Simulation summary

monoclinic Au₅AgS₂F₄ (C2/m, No. 12) by r2SCAN => computed bandgap 0.00 eV